Simulation summary

compound & case & method & remark & E$_a$ (from the adsorbed state) [eV] & transition state energy E$_{TS}$ referenced to the non-interacting reactants [eV] & reverse activation barrier E$_a$,r with respect to the adsorbed products [eV] \\
\hline
α-cristobalite SiO$_2$(101) with a single-silanol density of 4.9 nm⁻² & reaction La-O-H* + AlMe3 → La-O-AlMe2* + CH4 (next cycle's ligand exchange; following O-H* + LaCp3 → O-La(C5H5)2* + CpH and then O-La(C5H5)2* + H2O → O-La(C5H5)(OH)* + CpH and then O-La(C5H5)(OH)* + H2O → O-La(OH)2* + CpH; the grafted La is bonded to two O and two OH of the surface), lateral cell size 1.63 nm² & RPBE//r²SCAN+rVV10 & r2SCAN+rVV10 missed its lab check on barriers; the starting surface has a lower form & 0.64 & -0.06 & 1.19 \\